Task: estimate the a learned potential (on structures that it relaxed and DFT didn't) result for GdAl4 in Imma (ion: Al, by: vacancy, directions: 1).
Answer: ML-potential V_Al hopping barrier E_mig for the easiest percolating pathway 0.23 eV